[r2SCAN+rVV10] a-HfO2 with a surface OH coverage of 6.7 per nm², pentakis(dimethylamido)tantalum adsorbed, 1.19 nm² cell (remark: a lower, reacted state exists; one patch of a glass that a learned potential made): d(Ta_ads–O_surf), shortest = 2.27 Å, d(N_ads–H_surf), shortest = 1.62 Å, maximum Ta-N bond elongation upon adsorption = 6 %, adsorbate net charge from Bader analysis = 0.04 e